Computed values

## Ir(111), with a quarter layer of O in fcc hollows (2×2), surface Ir atom (bonded to 9 Ir, and to Al of the adsorbate; 1.3 Å below the adsorbate-free surface's top heavy atom) beside reacted AlEt3 (split into C4H10Al (on Ir and O) and C2H5 (on O)), coverage 0.98 per nm²
PBEsol ΔSCF on r2SCAN+rVV10 geometries results
remark: its lab check passed, but had no case like this; other products may be lower
binding energy of the Ir 4f7/2 photoemission line (zero at the Fermi level, calibrated using one measured line): 60.42 eV
ΔEB(Ir 4f7/2) relative to the substrate line: -0.39 eV